Simulation summary

Within HSE06, Al₄PAsSb₂ (Cm) is found to have a shortest distance from As to its first shell of neighbours of 2.448 Å and a longest distance from As to its first shell of neighbours of 2.489 Å.